DFT results

HISS gives a near-interfacial O vacancy in the Al2O3/GaAs(001) heterostructure (As-terminated substrate) (2.5 Å deep in a-Al2O3 from interface 1 (top As-terminated (001) surface of GaAs), 3-fold Al-coordinated site) (remark: one site in one model; one charge is only metastable; a lower structure may be missing; the same calculation in HSE06 missed its lab check) an E(+2/+1) − EV, with EV of GaAs of -0.21 eV and an E(+2/0) − EV, with EV of GaAs of -0.39 eV.
TASK predicts that interstitial H in the near-interface region of the HfO2/GaAs(110) system (1.7 Å into the amorphous HfO2 from interface 2, the lower (110) face of GaAs against HfO2, bonded to 1 O at charge +1, bonded to 1 Ga + 1 Hf at charge -1) (remark: one site in one model; one charge is only metastable; the H stays a proton, with its electrons on the stack's own atoms; the same calculation in HSE06 missed its lab check) has an E(+1/0) − EV, with EV of GaAs of 1.65 eV.
HISS gives a P vacancy near the interface of pseudomorphic In0.5Ga0.5P on GaAs(001) (0.7 Å into the In0.5Ga0.5P from interface 1, at a site bonded to 3 Ga + 1 In) (remark: one site in one model; a metastable level in HSE06; not converged with the cell's size; the same calculation in HSE06 missed its lab check) an E(-1/-2) − EV, with EV of GaAs of 1.53 eV.